Formula, Space group, Functional, Result
triclinic ZrCaGeO5, "P-1, triclinic", DFT (r2SCAN), mean net atomic charge of Ca from Bader analysis 1.64 e; mean net atomic charge of Zr from Bader analysis 2.71 e; mean net atomic charge of Ge from Bader analysis 2.46 e; mean net atomic charge of O from Bader analysis -1.36 e
tetragonal BiAu6Ag, "P4/mmm, tetragonal", DFT (r2SCAN), mean net atomic charge of Ag from Bader analysis 0.31 e; mean net atomic charge of Au from Bader analysis -0.18 e; mean net atomic charge of Bi from Bader analysis 0.76 e
monoclinic Zn2AgBa8, "C2/m, monoclinic", DFT (r2SCAN), mean net atomic charge of Ba from Bader analysis 0.70 e; mean net atomic charge of Ag from Bader analysis -1.90 e; mean net atomic charge of Zn from Bader analysis -1.85 e
La2AgZn4Si3, P-4m2, DFT (r2SCAN), mean net atomic charge of La from Bader analysis 1.49 e; mean net atomic charge of Ag from Bader analysis -0.56 e; mean net atomic charge of Zn from Bader analysis -0.04 e; mean net atomic charge of Si from Bader analysis -0.76 e
triclinic C16H15NOS, "P1, triclinic", r2SCAN+rVV10, mean net atomic charge of C from Bader analysis 0.08 e; mean net atomic charge of H from Bader analysis 0.05 e; mean net atomic charge of O from Bader analysis -1.20 e; mean net atomic charge of N from Bader analysis -1.06 e; mean net atomic charge of S from Bader analysis 0.26 e
RbBaCuCl4, P21/m, r2SCAN+rVV10, mean net atomic charge of Rb from Bader analysis 0.87 e; mean net atomic charge of Ba from Bader analysis 1.59 e; mean net atomic charge of Cu from Bader analysis 0.59 e; mean net atomic charge of Cl from Bader analysis -0.76 e
monoclinic Be2CaRb2S4, "C2/m, monoclinic", DFT (r2SCAN), mean net atomic charge of Rb from Bader analysis 0.81 e; mean net atomic charge of Ca from Bader analysis 1.50 e; mean net atomic charge of Be from Bader analysis 1.68 e; mean net atomic charge of S from Bader analysis -1.62 e
TlBa2BiS5, Cmc21, r2SCAN+rVV10, mean net atomic charge of Tl from Bader analysis 0.88 e; mean net atomic charge of Ba from Bader analysis 1.50 e; mean net atomic charge of Bi from Bader analysis 1.33 e; mean net atomic charge of S from Bader analysis -1.04 e
orthorhombic PtSi2, "Pnnm, orthorhombic", DFT (r2SCAN), mean net atomic charge of Pt from Bader analysis -1.37 e; mean net atomic charge of Si from Bader analysis 0.69 e
triclinic MoBa2O5, "P1, triclinic", DFT (r2SCAN), mean net atomic charge of Ba from Bader analysis 1.58 e; mean net atomic charge of Mo from Bader analysis 2.69 e; mean net atomic charge of O from Bader analysis -1.17 e
Tl2NpPuS4, P2/m, r2SCAN+rVV10, mean net atomic charge of Tl from Bader analysis 0.59 e; mean net atomic charge of Np from Bader analysis 1.88 e; mean net atomic charge of Pu from Bader analysis 1.79 e; mean net atomic charge of S from Bader analysis -1.21 e
rhombohedral TiMnTe3, "R-3, rhombohedral", r2SCAN+rVV10, mean net atomic charge of Mn from Bader analysis 0.96 e; mean net atomic charge of Ti from Bader analysis 1.50 e; mean net atomic charge of Te from Bader analysis -0.82 e